First-principles data

formula  space group  case  theory  computed energy band gap [eV]
RbNa2H3(100)  No. 71  7.6 Å film  N12-SX  3.32
Cu2GeS2Te(100)  No. 44  5.9 Å film  HSEsol  0.00